{"compound": "4-layer stack of BN in Ab Ba Ab Ba stacking", "system": "stacking written from the bottom layer up, anion sites capitalized", "method": "LDA", "remark": "not checked against measurements", "interlayer distance between the facing atomic planes of layers 1 and 2 from the bottom [Å]": 3.247, "interlayer distance between the facing atomic planes of layers 2 and 3 from the bottom [Å]": 3.246, "interlayer distance between the facing atomic planes of layers 3 and 4 from the bottom [Å]": 3.247}
{"compound": "5-layer stack of WSe2 in AbA CaC BcB CaC AbA stacking", "system": "stacking written from the bottom layer up, anion sites capitalized", "method": "LDA", "remark": "not checked against measurements", "interlayer distance between the facing atomic planes of layers 1 and 2 from the bottom [Å]": 3.079, "interlayer distance between the facing atomic planes of layers 2 and 3 from the bottom [Å]": 3.088, "interlayer distance between the facing atomic planes of layers 3 and 4 from the bottom [Å]": 3.088, "interlayer distance between the facing atomic planes of layers 4 and 5 from the bottom [Å]": 3.079}
{"compound": "3-monolayer-thick WS2 film stacked as AbA CaC AbA", "system": "stacking written from the bottom layer up, anion sites capitalized", "method": "r2SCAN+rVV10", "interlayer distance between the facing atomic planes of layers 1 and 2 from the bottom [Å]": 3.131, "interlayer distance between the facing atomic planes of layers 2 and 3 from the bottom [Å]": 3.131}
{"compound": "7-layer MoS2 with AbA BcB CaC AbA BcB CaC AbA stacking", "system": "stacking written from the bottom layer up, anion sites capitalized", "method": "optB86b-vdW", "remark": "not checked against measurements", "interlayer distance between the facing atomic planes of layers 1 and 2 from the bottom [Å]": 3.036, "interlayer distance between the facing atomic planes of layers 2 and 3 from the bottom [Å]": 3.035, "interlayer distance between the facing atomic planes of layers 3 and 4 from the bottom [Å]": 3.035, "interlayer distance between the facing atomic planes of layers 4 and 5 from the bottom [Å]": 3.035, "interlayer distance between the facing atomic planes of layers 5 and 6 from the bottom [Å]": 3.035, "interlayer distance between the facing atomic planes of layers 6 and 7 from the bottom [Å]": 3.036}
{"compound": "4-layer stack of H-MoTe2 in AbA BcB AbA BcB stacking", "system": "stacking written from the bottom layer up, anion sites capitalized", "method": "rev-vdW-DF2", "remark": "not checked against measurements", "interlayer distance between the facing atomic planes of layers 1 and 2 from the bottom [Å]": 3.441, "interlayer distance between the facing atomic planes of layers 2 and 3 from the bottom [Å]": 3.446, "interlayer distance between the facing atomic planes of layers 3 and 4 from the bottom [Å]": 3.444}
{"compound": "vdW trilayer of MoS2 (AbA, bottom), MoS2 (CaC, middle) and WS2 (AcA, top)", "system": "stacking order: bottom → top, anions: uppercase, in-plane lattices: strained to match", "method": "r2SCAN+rVV10", "remark": "not checked against measurements", "interlayer distance between the facing atomic planes of layers 1 and 2 from the bottom [Å]": 3.100, "interlayer distance between the facing atomic planes of layers 2 and 3 from the bottom [Å]": 3.130}